First-principles data

Al4PAs2Sb in P3m1, (11-20) surface, 8.2 Å film
functional: DFT-r2SCAN
mean nearest-neighbour (NN) spacing: 2.416 Å
separation of the film's two opposite outermost atomic planes: 7.246 Å
shortest interatomic distance: 2.292 Å